Sr2Zn2BiAsF2 [Imma] by SevenNet-0 (machine-learned potential) -> atomic volume 22.0 Å3/atom